Calculated properties

* hafnium (Hf) (P63/mmc, hexagonal), Li diffusing interstitially: DFT (r2SCAN) m_Li at the TS 0 Bohr magnetons, relaxation volume at the saddle point 15.1 Å^3, nearest lithium-hafnium distance at the transition state 2.39 Å